An O atom (bonded to 2 Ga and 1 Zn; 3.56 Å from the defect) at an O vacancy (charge +2; the missing O was bonded to 2 In, 1 Ga and 1 Zn; nearest metals Zn at 1.9 Å, Ga at 2.0 Å, In at 2.3 Å, In at 3.1 Å and In at 3.6 Å) in amorphous InGaZnO4 of low density (5.24 g/cm³) was studied in r2SCAN (remark: not checked against measurements; a learned potential made the glass; includes a lasting rearrangement of the glass; without the cell's charged background, about 0.2 eV higher per unit of positive charge; with the core hole its sign may differ), where its initial-state O 1s core-level binding energy shift relative to the O average in the defect-free film equals 0.15 eV and its initial-state O 1s core-level binding energy shift relative to the same atom in the defect-free structure equals -0.03 eV.